DFT results

Formula; Symmetry; Case; Theory; Remark; Result
InGaAl4P2As4; Cm; +1% biaxial strain in the (100) plane; r²SCAN; -; total (electronic + ionic) dielectric constant 11
Cs2Ag2ZnHgSe4; C222; -; rev-vdW-DF2; doubtful: it includes the strain energy of another functional's geometry; formation energy -0.6 eV/atom
Cd2TiSe2S2; Fmm2; -; HSE; -; calculated E_gap 2.1 eV
CsRbSnBrCl3I2; C2; -; vdW-DF-C09; -; mh* (harmonic average over directions) 1.032 m_e
MgGeP2; I-42d; +0.75% shear strain between [100] and [001]; LC-ωPBE+SOC; without LO-TO splitting; highest optical phonon frequency at Γ 433 1/cm
GeGa2Te4; R-3m; -; rVV10; -; lowest ω_opt(Γ) (< 0 if imaginary) -54.88 1/cm
MgCdZn4S6; P3m1; -; WC; doubtful: it includes the strain energy of another functional's geometry; formation energy -0.9 eV/atom
KScSTe; R3m; -; r²SCAN; -; atomic volume 27 Å³/atom
Al4N2PSb; Cm; -; GGA-PBEsol; -; atomic volume 15 Å³/atom
BaIn2TeSe3; C2; -; HSE; -; calculated E_gap 2.6 eV
Y2Co2SiGe; Imma; -; HSE; -; formation energy -0.6 eV/atom
SrPdAs; Cmcm; -; HSE; -; calculated E_gap 0.0 eV